Simulation summary

We ran DFT (PBEsol) on the band of the less bonded N-H stretch of hydrogen-bonded NH2 bonded to Hf and Si (one mode per cell) at the reacting site after the step N-H* + HfCl4 → N-HfCl3* + HCl on β-Si$_3$N$_4$(0001) functionalized with NH$_2$ at 6.0/nm² and NH at 6.0/nm² (cell covering 1.5 square nanometres) (remark: not checked against measurements; the product may have lower forms) and found that its IR intensity per cell with the field normal to the surface is 0.0 km/mol.
When the band of the Si-H stretch of SiH bonded to Ge and two Si (one mode per cell) beside the reacting site before the step B2H6(g) → BH3* + BH3(g) (at two bonded surface atoms (bare Ge and bare Ge)) on H-terminated Si(110) (apart from the reaction site) (cell covering 1.3 square nanometres) is calculated with rev-vdW-DF2 (remark: not checked against measurements), the IR intensity per cell with the field normal to the surface is 10 km/mol.
When the band of the O-H stretch of OH bonded to Si (one mode per cell) at the reacting site before the step O-SiMe3* + AlMe3 → O-AlMe2* + SiMe4 (earlier: SiMe3(NMe2) binds at O-H and loses NMe2 as HNMe2) on α-cristobalite SiO2(101) with 4.9 single silanols per nm² (1.6 nm² cell) is calculated with r2SCAN+rVV10 (remark: not checked against measurements), the IR intensity per cell with the field normal to the surface is 31 km/mol.
We ran rev-vdW-DF2 on the band of the symmetric Mo-F stretch of F bonded to three Mo (one mode per cell) at the reacting site before the step F* + SiF3* → SiF4 (earlier: SiF4 dissociates at its bond to F) on clean Mo(110) (cell covering 1.1 square nanometres) (remark: not checked against measurements) and found that its IR intensity per cell with the field normal to the surface is 0.2 km/mol.
When the band of the C-C stretch of CH bonded to two C and Pt (mixed with the bend of CH bonded to two C and Pt; the 2nd highest in wavenumber of 4 such; one mode per cell) at the reacting site after the step Pt(MeCp)Me3 → C9H15Pt* + H* (Pt(MeCp)Me3 dissociates at a C-H bond of the ring's methyl) on Ru(0001), with a quarter layer of O in hcp hollows (2×2) (1.0 nm² cell) is calculated with DFT (PBEsol) (remark: not checked against measurements; the product may have lower forms), the IR intensity per cell with the field normal to the surface is 5.7 km/mol.
When the band of the wag of CH2 bonded to C and N (mixed with the umbrella of CH3 bonded to C; 2 modes per cell) at the reacting site before the step O-SiH2(NEt2)* + H2O → O-SiH2(OH)* + HNEt2 (earlier: SiH2(NEt2)2 binds at O-H and loses NEt2 as HNEt2) on amorphous InGaZnO4 with 6.9 OH per nm² (1.2 nm² cell) is calculated with rev-vdW-DF2 (remark: not checked against measurements; one small patch, and a learned potential made the glass), the IR intensity per cell with the field normal to the surface is 6.7 km/mol.
We ran DFT (PBEsol) on the band of the O-C stretch of CH3 bonded to O (one mode per cell) at the reacting site before the step OMe* → O* + CH3* (earlier: OMe is adsorbed alone) on clean Rh(111) (cell covering 1.0 square nanometres) (remark: not checked against measurements) and found that its IR intensity per cell with the field normal to the surface is 46 km/mol.
When the band of the O-H stretch of OH bonded to Zn (one mode per cell) at the reacting site after the step O-H* + HfCl4 → O-HfCl3* + HCl on hydroxylated (0001) surface of wurtzite ZnO with 5.6 bridging OH groups per nm² (cell covering 1.1 square nanometres) is calculated with r2SCAN+rVV10 (remark: not checked against measurements; the slab has an unscreened polarization field; the product may have lower forms), the IR intensity per cell with the field normal to the surface is 2.9 km/mol.
We ran rev-vdW-DF2 on the band of the rock of CH3 bonded to N (the 2nd highest in wavenumber of 3 such; one mode per cell) at the reacting site after the step Ge-H* + SiMe3(NMe2) → Ge-NMe2* + SiHMe3 on H–Ge(100)(2×1) with one Ge–H bond per dimer atom (cell covering 1.3 square nanometres) (remark: not checked against measurements; the product may have lower forms) and found that its IR intensity per cell with the field normal to the surface is 1.5 km/mol.
We ran r2SCAN+rVV10 on the band of the rock of CH3 bonded to Al (the 2nd highest in wavenumber of 3 such; 4 modes per cell) at the reacting site after the step O-SiMe3* + Al2Me6 → O-Al2Me5* + SiMe4 (earlier: SiMe3(NMe2) binds at O-H and loses NMe2 as HNMe2) on hydroxylated α-Al$_2$O$_3$(0001) with a bridging OH density of 15.3 nm⁻² (cell covering 1.4 square nanometres) (remark: not checked against measurements; the product may have lower forms) and found that its IR intensity per cell with the field normal to the surface is 110 km/mol.
We ran rev-vdW-DF2 on the band of the N-H stretch of NH bonded to three Hf (one mode per cell) at the reacting site after the step N-H* + HfCl4 → N-HfCl3* + HCl on amine-functionalized monoclinic HfO$_2$(001) (3.8 bridging NH$_2$ per nm², 3.8 bridging OH per nm²) (cell covering 1.1 square nanometres) (remark: not checked against measurements; the product may have lower forms) and found that its IR intensity per cell with the field normal to the surface is 0.1 km/mol.
When the band of the symmetric N-C stretch of CH3 bonded to N (mixed with the rock of CH3 bonded to N; one mode per cell) at the reacting site after the step SiMe3(NMe2) → SiMe3* + NMe2* on GaN(10$\bar{1}$0), clean surface (cell covering 1.0 square nanometres) is calculated with DFT (PBEsol) (remark: not checked against measurements; the product may have lower forms; rough, from few k-points), the sum of the two in-plane components of the infrared intensity per cell is 42 km/mol.
When the band of the rock of CH3 bonded to Si (the 3rd highest in wavenumber of 3 such; one mode per cell) at the reacting site after the step SiMe3(NMe2) → SiMe3* + NMe2* on clean Al(111) (cell covering 1.1 square nanometres) is calculated with DFT (PBEsol) (remark: not checked against measurements; the product may have lower forms), the IR intensity per cell with the field normal to the surface is 0.0 km/mol.